r2SCAN run on AgLa2N (No. 63) finished: single-crystal elastic constant C11 = 104 GPa, single-crystal elastic constant C12 = 48.4 GPa, single-crystal elastic constant C13 = 52.2 GPa, single-crystal elastic constant C22 = 112 GPa, single-crystal elastic constant C23 = 52.1 GPa, single-crystal elastic constant C33 = 135 GPa
r²SCAN+rVV10 run on C9H9CuIN3 (No. 2) finished: single-crystal elastic constant C24 = 0.1 GPa, single-crystal elastic constant C25 = 0.0 GPa, single-crystal elastic constant C26 = -1.6 GPa, single-crystal elastic constant C34 = -8.0 GPa, single-crystal elastic constant C35 = -2.8 GPa, single-crystal elastic constant C36 = 1.1 GPa
r2SCAN run on Ag2Ga3Mg2 (No. 12) finished: single-crystal elastic constant C46 = 5.3 GPa
r2SCAN run on Cu4InGe (F-43m) finished: single-crystal elastic constant C11 = 152 GPa, single-crystal elastic constant C12 = 101 GPa, single-crystal elastic constant C44 = 52.3 GPa